Computed values

Q: What does r²SCAN give for a free-standing 1.06 nm thick (110) film of AuAl2 (space group Fm-3m) (5 atomic layers) (remark: this method missed its lab check on elements' work functions)?
A: The work function Φ is 4.66 eV.